Simulation summary

formula & space group & system & method & remark & result \\
\hline
MgLaCuAu & R3m & - & DFT (PBEsol) & - & density of states within about 0.2 eV of the Fermi level 0.668 states/eV per atom; mean Fermi velocity 4.876 10⁵ m/s; shear modulus (Hill average) 27.37 GPa; Young's modulus (Hill average) 72.52 GPa; elastic constant C11 115.8 GPa; elastic constant C12 57.56 GPa \\
Zn$_4$S$_2$SeTe & #99 & - & r2SCAN meta-GGA & - & density of states within about 0.2 eV of the Fermi level 0.102 states/eV per atom \\
SnPtLa & #187 & -3.6% biaxial strain parallel to (11-20), zero out-of-plane strain & HSEsol & - & density of states within about 0.2 eV of the Fermi level 0.317 states/eV per atom; mean Fermi velocity 6.086 10⁵ m/s; energy relative to the unstrained cell 42.75 meV/atom; mean in-plane stress, positive in tension -8.763 GPa \\
BiSnCu$_2$Au$_2$ & #107 & - & PBEsol+D3(BJ) & - & density of states within about 0.2 eV of the Fermi level 0.318 states/eV per atom \\
Rh2Cu3 & I4/mmm & at 4 GPa & r2SCAN meta-GGA & - & density of states within about 0.2 eV of the Fermi level 0.851 states/eV per atom; spin polarisation near the Fermi level -44.08 %; largest spin moment on one atom 0.741 μB \\
AlPdMg$_4$ & #97 & - & SCAN & - & density of states within about 0.2 eV of the Fermi level 0.304 states/eV per atom \\
NaCl-type CdSe & - & biaxial ε$_∥$ = +1.2%, (110) plane & vdW-DF-cx & - & density of states within about 0.2 eV of the Fermi level 0.290 states/eV per atom; mean Fermi velocity 3.785 10⁵ m/s; energy relative to the unstrained cell 2.174 meV/atom; mean in-plane stress, positive in tension 1.284 GPa \\
W$_3$Ta$_2$Zr & #10 & keeping the TiTa$_2$W$_3$ lattice & DFT (PBEsol) & - & density of states within about 0.2 eV of the Fermi level 0.935 states/eV per atom; Drude plasma energy (mean over directions) 6.867 eV; resistivity times mean free path, ρλ (mean over directions) 6.414 10⁻¹⁶ Ω m² \\
Co$_3$Si & #194 & - & TM & - & density of states within about 0.2 eV of the Fermi level 0.962 states/eV per atom \\
GaAgPdHf & #216 & - & LAK & - & density of states within about 0.2 eV of the Fermi level 0.332 states/eV per atom; mean Fermi velocity 5.530 10⁵ m/s \\
V$_2$MoB$_6$ & #191 & - & r2SCAN meta-GGA & - & density of states within about 0.2 eV of the Fermi level 0.369 states/eV per atom \\
ZnLiZrHf & #99 & - & DFT (PBEsol) & - & density of states within about 0.2 eV of the Fermi level 0.945 states/eV per atom; mean Fermi velocity 2.464 10⁵ m/s; shear modulus (Hill average) 31.32 GPa; Young's modulus (Hill average) 83.95 GPa; elastic constant C11 109.6 GPa; elastic constant C12 82.30 GPa \\
IrBa$_2$O$_4$ & #139 & +1.2% shear, axes [100] and [001] & DFT (PBEsol) & - & density of states within about 0.2 eV of the Fermi level 0.512 states/eV per atom; energy relative to the unstrained cell 0.290 meV/atom; shear stress 0.520 GPa \\
Pd$_2$LaSrP$_2$ & #164 & - & SCAN & - & density of states within about 0.2 eV of the Fermi level 0.225 states/eV per atom \\
TaZr2TiN2 & Amm2 & - & DFT (PBEsol) & - & density of states within about 0.2 eV of the Fermi level 0.446 states/eV per atom; Drude plasma energy (mean over directions) 3.650 eV; resistivity times mean free path, ρλ (mean over directions) 15.86 10⁻¹⁶ Ω m² \\
CaAu & Cmcm & - & r2SCAN meta-GGA & - & density of states within about 0.2 eV of the Fermi level 0.559 states/eV per atom; mean Fermi velocity 5.516 10⁵ m/s \\
Ni3Sn4 & C2/m & - & HSE06 hybrid DFT & - & density of states within about 0.2 eV of the Fermi level 0.293 states/eV per atom \\
MgPd2Cd & Fm-3m & on the lattice of MgPd2Cu & DFT (PBEsol) & - & density of states within about 0.2 eV of the Fermi level 0.379 states/eV per atom; mean Fermi velocity 8.041 10⁵ m/s; Drude plasma energy (mean over directions) 7.572 eV; resistivity times mean free path, ρλ (mean over directions) 8.238 10⁻¹⁶ Ω m² \\
ZnSn$_2$N & #194 & - & r2SCAN meta-GGA & doubtful & density of states within about 0.2 eV of the Fermi level 0.366 states/eV per atom \\
Al$_5$PtTaTi & #25 & - & HISS & - & density of states within about 0.2 eV of the Fermi level 0.337 states/eV per atom \\
Rh$_2$MoZr$_3$ & #123 & - & TPSS & - & density of states within about 0.2 eV of the Fermi level 0.671 states/eV per atom \\
NiRuSc$_2$ & #123 & - & BEEF-vdW & doubtful & density of states within about 0.2 eV of the Fermi level 0.437 states/eV per atom; mean Fermi velocity 3.724 10⁵ m/s \\
SnMo$_2$Ti & #40 & - & HSE06 hybrid DFT & - & density of states within about 0.2 eV of the Fermi level 0.288 states/eV per atom \\
Co3PtN & Pm-3m & +2% biaxial strain in the (001) plane & DFT-LDA & - & density of states within about 0.2 eV of the Fermi level 1.089 states/eV per atom; spin polarisation near the Fermi level -71.59 %; largest spin moment on one atom 1.512 μB \\